First-principles data

r2SCAN meta-GGA predicts that a magnesium aluminate spinel(100) slab in Fd-3m, No. 227 (differently terminated) has a specific surface energy of 1.69 J/m². When MgAl2O4 (spinel, Fd-3m) is measured, the mean surface energy is 1.8 J/m² (surface enthalpy, derived indirectly, oxide melt solution calorimetry).
r2SCAN meta-GGA gives the (0001) surface of Tm6RuO12 in R-3 a specific surface energy of 0.91 J/m².
r2SCAN meta-GGA predicts that a strontium arsenate(01-18) slab in R-3m, No. 166 has a specific surface energy of 0.78 J/m².
r2SCAN meta-GGA gives the (132) surface of Cd4ZnTe5 in I-4 a specific surface energy of 0.28 J/m².
r2SCAN meta-GGA gives a HgY3S(001) slab in Pnma, No. 62 a specific surface energy of 1.11 J/m².
r2SCAN+rVV10 predicts that a strontium dialuminate(100) slab in C2/c, No. 15 (remark: perhaps lowered by a distortion) has a specific surface energy of 1.36 J/m².
r2SCAN meta-GGA predicts that the (001) surface of Zr4Cu3 in I4/mmm has a specific surface energy of 1.70 J/m².
r2SCAN+D4 predicts that a rhombohedral germanium telluride(01-12) slab has a specific surface energy of 0.33 J/m².
r2SCAN meta-GGA predicts that the (111) surface of V6GeSi in Pm-3 has a specific surface energy of 2.48 J/m².
r2SCAN meta-GGA gives a Fe3Ta2Ge(02-21) slab in R-3m, No. 166 a specific surface energy of 2.66 J/m².
r2SCAN+rVV10 gives a PdNa2P(100) slab in Cmcm, No. 63 a specific surface energy of 0.50 J/m².
r2SCAN meta-GGA gives the (11-2) surface of Cu4AuAl in C2/m a specific surface energy of 1.32 J/m².
r2SCAN meta-GGA predicts that an OsGe(111) slab in P2_13, No. 198 (remark: may be polar) has a specific surface energy of 1.89 J/m².
r2SCAN+rVV10 gives an AlCdSbS(11-20) slab in R3m, No. 160 a specific surface energy of 0.59 J/m².
r2SCAN meta-GGA predicts that a Fe6VGe(100) slab in P4/mmm, No. 123 has a specific surface energy of 2.16 J/m².
r2SCAN meta-GGA predicts that a ZrCuKSe3(010) slab in Cmcm, No. 63 has a specific surface energy of 0.30 J/m².